{"formula": "reaction Ti(N(CH3)2)2Cl* → Ti(N(CH3)2)2* + Cl* on Al-terminated Al3Ti(110)", "xc": "r2SCAN+rVV10//rev-vdW-DF2", "remark": "this method puts whole depositions too far uphill; may include the slab's own magnetism", "ΔE_rxn (species adsorbed separately) [eV]": 0.32}
{"formula": "OsSi", "sg": "Pm-3m, cubic", "case": "Si_{i}", "xc": "r2SCAN + defect scattering theory", "remark": "not checked against measurements; a host atom left its site as it relaxed; spin-orbit coupling would change it; may not be converged with the cell's size", "dilute-limit defect resistivity per at.% [μΩ cm per at.%]": 16.9}
{"formula": "polar orthorhombic (Pca21) ZrO2 with Ge on 3.12% of the cation sites", "case": "stress-free, one quasi-random Zr31GeO64 cell, single domain, axis 1 the long one and 3 along the polarization as counted from fluorite", "xc": "r2SCAN+rVV10", "remark": "not checked against measurements", "piezoelectric coefficient d33 [pm/V]": -2.6, "piezoelectric coefficient d31 [pm/V]": -3.7, "piezoelectric coefficient d32 [pm/V]": -3.1, "piezoelectric coefficient d15 [pm/V]": -3.8, "piezoelectric coefficient d24 [pm/V]": 10.0, "piezoelectric strain coefficient d33,f of a laterally clamped film, along c [pm/V]": -4.60}
{"formula": "NH2 adsorbed on NH-precovered Rh(111) with 7.9 NH per nm²", "case": "1.01 nm² of surface per periodic cell", "xc": "optB88-vdW//rev-vdW-DF2", "remark": "the same calculation in rev-vdW-DF2 missed its lab check on clean surfaces; the layer rearranges into a higher form than its reference, and a lower one may exist", "E_form using NH3 gas and H2 gas as references [eV]": 0.56, "adsorption energy relative to that on the clean surface (positive = destabilized) [eV]": 1.04}
{"formula": "removal of one fluorine atom from an isolated BFI2 molecule to leave BI2", "xc": "ωB97M-V//ωB97X-D3(BJ)", "remark": "not checked against measurements", "BDE(0 K) [eV]": 7.01}
{"formula": "α-cristobalite SiO2(101) surface with 4.9 single silanols/nm²", "case": "etch step (*O)2SiF2 + PF5(g) → (*O)SiF3 + *OPF4 (PF5 breaking the Si-O back bond; once the site has reacted with 1 HF), computational cell spanning 1.63 nm² in the surface plane", "xc": "transition-state theory on r2SCAN+rVV10", "remark": "this method missed its lab check on barriers; a barrierless path may exist", "log₁₀[r(1 Torr, 25 °C)/s⁻¹] for reaction from the gas phase (r per free site)": -21.0, "log₁₀[r(1 Torr, 250 °C)/s⁻¹] for reaction from the gas phase (r per free site)": -12.5, "log₁₀[r(1 Torr, 600 °C)/s⁻¹] for reaction from the gas phase (r per free site)": -7.8, "log base 10 of the per-second reaction rate constant of the adsorbed species at 25 °C": -15.3, "log base 10 of the per-second reaction rate constant of the adsorbed species at 250 °C": -4.7, "log base 10 of the per-second reaction rate constant of the adsorbed species at 600 °C": 0.9}
{"formula": "reaction NiCp(NO)* → Ni(NO)* + (Cp)* on Al/Ni-terminated NiAl(110)", "xc": "RPBE//rev-vdW-DF2", "remark": "this method puts whole depositions too far uphill", "ΔE_rxn (species adsorbed separately) [eV]": 1.01}
{"formula": "bixbyite In2O3", "sg": "Ia-3, cubic", "case": "C_{O}–H_{i} pair, charge +1, C1 symmetry, local vibrational mode: the 4th highest of 6, mainly a stretch of O-C", "xc": "DFT-r2SCAN", "fractional contribution to the kinetic energy of the mode from one oxygen atom located 1.49 Å from the defect carbon": 0.48, "proportion of the vibrational mode's kinetic energy localised on the carbon of the defect": 0.47, "angle between ⟨110⟩ and the displacement of the defect C atom [°]": 18}